Simulation summary

r²SCAN+rVV10 predicts that Rb5SbO4F2 (space group Amm2, #38) has a formation enthalpy of -2.11 eV/atom.

r²SCAN predicts that Y7Fe14Co8C (space group Fm-3m) has a ρ_calc of 6.74 g/cc, a formation energy ΔEcp relative to the most competing phases of 82 meV/atom, an E_coh of 4.74 eV/atom and a N(EF) of 0.61 per eV per atom.

r²SCAN+rVV10 predicts that SrV2O6 (space group I4/mmm, #139) has a magnetization M of 0.00 μB/atom.

r²SCAN predicts that Pt2RhGe (space group Fmmm, #69) has a formation enthalpy of -0.34 eV/atom.

PBE gives ScCuAl (space group Cmcm, #63) a magnetization M of 0.00 μB/atom.

r²SCAN gives La2ReO5 (space group I4/m) a ρ_calc of 7.49 g/cc, a formation energy ΔEcp relative to the most competing phases of -48 meV/atom and an E_coh of 6.77 eV/atom.

r²SCAN+U gives CrO(SO4) (space group C2/c, #15) a cell volume per atom of 11.1 Å³/atom.

r²SCAN+U gives Fe4SiO5(PO4)F (space group C2, #5) a calculated E_gap of 0.92 eV.

PBEsol, on the structure from r²SCAN gives ZnTh2TiP2N8 (space group C2, #5) an electronic part of the relative permittivity from the PBEsol functional of 8.85.

r²SCAN predicts that Ba4Mg (space group I4/mmm, #139) has a ρ_calc of 3.32 g/cc and an E_coh of 1.97 eV/atom.

HSE06 gives KCuZnF6 (space group F-43m, #216) a formation enthalpy of -2.17 eV/atom.

r²SCAN+U gives KV3O5 (space group P-1) a magnetization M of 0.00 μB/atom.